Computed values

Formula	Functional	Remark	Activation barrier from the adsorbed reactant [eV]
BF$_{2}$(ads) → BF(ads) + F(ads) on the Ir(211) surface	rev-vdW-DF2	this method missed its lab check	0.85